RPBE predicts that W vacancies on Si-terminated WSi2(112) (C11b) (surface atoms displaced to the lowest-energy structure found in the as-cut cell) (remark: not checked against measurements; its lowest form is Si vacancy plus W vacancy plus Si adatom; may depend on the cell's size; this form of the face wouldn't be stable in equilibrium; may not be converged with the cell's size) has a ΔE_f^eff vs. stoichiometric bulk at 300 °C of 1.04 eV.